Simulation summary

We ran hybrid DFT (HSE06) on V_O+H near the SiO2/Si0.75Ge0.25(001) interface, with the Si0.75Ge0.25 strained to Si (0.4 Å into the amorphous SiO2 from interface 1) (remark: one site in one model; not checked against measurements) and found that its E_b,H (positive if bound) w.r.t. interstitial H 5.4 Å into amorphous SiO2 at E_F = E_V(Si0.75Ge0.25) is 0.96 eV.